| Crystal | System | Theory | Result |
|---|---|---|---|
| TS2 of Si-O bond cleavage in the SiO₂ model cluster SiF₃-OSiH₃ under aqueous acid hydrolysis with H₃O⁺ | no further explicit waters, etchant at 1 mol/L, associative path; at this point: Si-O breaks and H transfer | ωB97M-V/SMD//B3LYP-D4 | WBI of the Si–O bond to the leaving group 0.10; IAO partial charge of the central Si 2.18 e; IAO charge on the leaving O -0.87 e |
| second transition state in the aqueous cleavage of the Si-O bond of Si(CH3)2(OH)-OSiH3 (a cluster model of a low-k organosilicate) by HF2⁻ with NH4⁺ | 3 further explicit waters, etchant at 1 mol/L, its parts already together, associative path; at this point: Si-O breaks and H transfer | ωB97M-V/SMD//B3LYP-D4 | WBI of the Si–O bond to the leaving group 0.21; IAO partial charge of the central Si 1.72 e; IAO charge on the leaving O -0.90 e |
| third intermediate in the aqueous cleavage of the Si-O bond of SiF3-OH by water (helped by H3PO4) | 3 further explicit waters, etchant at 1 mol/L, associative path; at this point: adduct | ωB97M-V/SMD//B3LYP-D4 | WBI of the Si–O bond to the leaving group 0.45; IAO partial charge of the central Si 2.04 e; IAO charge on the leaving O -0.72 e |
| the third transition state in the aqueous cleavage of the Si-O bond of SiF-O at a corner of the prism Si6O9, on the edge between its two triangles, whose other corners bear H (a cluster model of SiO2) by acid hydrolysis with H3O⁺ | 3 further explicit waters, etchant at 1 mol/L, associative path; at this point: H transfer | ωB97M-V/SMD//B3LYP-D4 | WBI of the Si–O bond to the leaving group 0.48; IAO partial charge of the central Si 1.88 e; IAO charge on the leaving O -0.91 e |
| intermediate in the aqueous cleavage of the Si-O bond of SiH3-OH by water (helped by H3PO4) | 3 further explicit waters, etchant at 1 mol/L, associative path; at this point: adduct | ωB97M-V/SMD//B3LYP-D4 | WBI of the Si–O bond to the leaving group 0.38; IAO partial charge of the central Si 0.98 e; IAO charge on the leaving O -0.71 e |
| aqueous SiF3-OGa(OH)2(H2O) | before any attack on the bond shown by the dash | ωB97M-V/SMD//B3LYP-D4 | WBI of the Si–O bond to the leaving group 0.90; IAO partial charge of the central Si 2.12 e; IAO charge on the leaving O -1.02 e; HOMO energy -11.111 eV; LUMO level (possibly a diffuse orbital) 0.315 eV |
| intermediate in the aqueous cleavage of the Si-O bond of Si(OH)3-OH by acid hydrolysis with H3O⁺ | 1 further explicit water, etchant at 1 mol/L, associative path; at this point: adduct | ωB97M-V/SMD//B3LYP-D4 | WBI of the Si–O bond to the leaving group 0.46; IAO partial charge of the central Si 1.92 e; IAO charge on the leaving O -0.70 e |
| the first transition state in the aqueous cleavage of the Si-O bond of Si(OH)3-OSiH3 (a cluster model of SiO2) by acid hydrolysis with H3O⁺ | 4 further explicit waters, etchant at 1 mol/L, associative path; at this point: Si-O forms | ωB97M-V/SMD//B3LYP-D4 | WBI of the Si–O bond to the leaving group 0.66; IAO partial charge of the central Si 1.91 e; IAO charge on the leaving O -1.03 e; forming-bond Si–O Wiberg index 0.20 |
| second intermediate in the aqueous cleavage of the Si-O bond of SiF3-OAl(OH)2(H2O) (a cluster model of a silicate of Al) by HF | 3 further explicit waters, etchant at 1 mol/L, associative path; at this point: adduct | ωB97M-V/SMD//B3LYP-D4 | WBI of the Si–O bond to the leaving group 0.59; IAO partial charge of the central Si 2.08 e; IAO charge on the leaving O -0.89 e |